## OH-terminated amorphous Al2O3 (7.2 OH nm⁻²), reaction O-H* + SiH3(nBu) → O-SiH2(nBu)* + H2 (SiH3(nBu) = butylsilane), slab cell with a surface area of 1.11 nm²
r2SCAN+rVV10 results
remark: one patch of a glass that a learned potential made; the slab has a lower form
length of the new Si-O bond in the product: 1.66 Å

## amorphous SiO2 with a surface OH concentration of 4.1 per nm², reaction O-H* + SiH3(NMe2) → O-SiH3* + HNMe2 (first ligand exchange), lateral cell area of 1.45 nm²
r2SCAN+rVV10 results
remark: one patch of a glass that a learned potential made
Si-O bond length of the newly formed bond in the product: 1.67 Å
H-O bond length of the newly formed bond in the product: 0.97 Å

## (2×1) Si(100) with H on every dimer atom, one each, etch step (*Si)SiF3 + H2O2(g) → *Si(OH) + SiF3(OH)(g) (H2O2 breaking the last Si-Si back bond; once the site has reacted with 2 HF), A = 1.18 nm² per surface cell
r2SCAN+rVV10 results
length of the newly formed Si-O bond in the product: 1.67 Å